Computed values

hybrid DFT (HSE06) predicts that the (11-20) surface of Ag3Cu [P-6m2] (7.0 Å film) (remark: doubtful: it includes the strain energy of another functional's geometry) has a surface energy of 0.90 J/m2. DFT (r2SCAN) predicts that the (11-20) facet of ScYCTe [P63mc] (3.7 Å thick film) has an ionization energy of 4.43 eV. PET-OMat-S (machine-learned potential) predicts that La4N2SSe2 [C2/m] has a lowest optical phonon at the zone centre (negative if imaginary) of 70.88 cm⁻¹. mBJ predicts that Sn2ZrHfO8 [Pm] has a computed widest gap near the Fermi level of 4.584 eV and a computed gap between filled and empty levels of 4.584 eV. SCC-DFTB (tight binding) predicts that silver on a lattice site in hexagonal diamond Si [P63/mmc] (1 of 48 replaced) (remark: doubtful: the moment doesn't fit the electron count, so bands are partly filled on this k-mesh) has a net spin moment of the cell of 1.25 μB and a largest spin moment on one atom of 0.350 μB. MACE-MPA-0 (machine-learned potential) gives NiSrGe2 [Cmmm] a volume of 20.4 Å³/atom. hybrid DFT (HSE06) predicts that SnZn2Ag2 [P4/mbm] (remark: doubtful: it includes the strain energy of another functional's geometry) has a formation energy of 0.08 eV/atom. r²SCAN+SOC predicts that a neutral hydrogen interstitial in In2Au3Sb [C2/m] (36-atom supercell) (remark: doubtful) has a density of states within about 0.4 eV of the Fermi level of 0.358 states/eV per atom. DFT-PBEsol predicts that a sodium-on-calcium substitution (8-fold site) in GaIr2Ca2Si [P4mm] (1 of 8 replaced) has a density of states within about 0.4 eV of the Fermi level of 0.386 states/eV per atom. r²SCAN+SOC predicts that a neutral vacancy on the tungsten sublattice (site 3 of 3) in MoW2Ta3 [Cmmm] (vs. pure elements, 36 atoms/cell) (remark: doubtful: it includes the strain energy of another functional's geometry) has a formation energy of 3.32 eV. vdW-DF-C09 predicts that Ag substituting for Rh (14-fold site) in Y2Rh5As2 [P4/mmm] (1 in 20) (remark: doubtful: it includes the strain energy of another functional's geometry) has a substitution energy of 0.10 eV. hybrid DFT (HSE06) predicts that Ge3Cl8 [P21/c] has a computed band gap of 2.74 eV. DFT (r2SCAN) gives CuFe3Sc2 [P63/mmc] a lattice constant a of 4.956 Å, a lattice constant c of 8.320 Å, a density of 6.024 g/cm³, a mean distance to the nearest neighbour of 2.608 Å and a shortest distance between two atoms of 2.429 Å. SevenNet-l3i5+D3(BJ) (machine-learned potential) predicts that ZrTh3N4I4 [I4mm] has a volume of 24.9 Å³/atom. hybrid DFT (HSE06) predicts that ZnAgMn [P4/nmm] (remark: doubtful: it includes the strain energy of another functional's geometry) has a formation energy of 0.70 eV/atom. evGW0@r²SCAN gives Cu2GaBS4 [Ama2] a computed band gap of 0.85 eV. hybrid DFT (HSE06) predicts that a cerium-on-lanthanum substitution in InRh2La2 [P4/mbm] (1 of 12 replaced) has a substitution energy of -0.37 eV. DFT-PBEsol gives a germanium-on-niobium substitution in NbLi3O4 [I-43m] (1 of 4 replaced) a net spin moment of the cell of 0.999 μB and a largest spin moment on one atom of 0.185 μB. DFT (r2SCAN) gives VNb3Ti4N8 [Cm] a lattice constant a of 10.03 Å, a lattice constant b of 3.015 Å and a lattice constant c of 10.63 Å. hybrid DFT (HSE06) gives an atomically thin sheet of CoTeI [Pmmn] (1 monolayer) (remark: doubtful: it includes the strain energy of another functional's geometry) a formation energy of -0.25 eV/atom. DFT (r2SCAN) predicts that In12PtPdCa2 [I4/mmm] has a formation energy of -0.39 eV/atom. EAM (force field) gives Cu5Ag [Amm2] a lowest optical phonon at the zone centre (negative if imaginary) of 73.05 cm⁻¹. HISS gives CoCaC2O6 [R-3] a computed widest gap near the Fermi level of 5.964 eV, a computed gap between filled and empty levels of 5.964 eV and a largest spin moment on one atom of 2.748 μB. r²SCAN-L predicts that a tin-on-magnesium substitution in MgCa4Ba [P4/mmm] (1 of 4 replaced) (remark: doubtful: it includes the strain energy of another functional's geometry) has a substitution energy of -1.52 eV.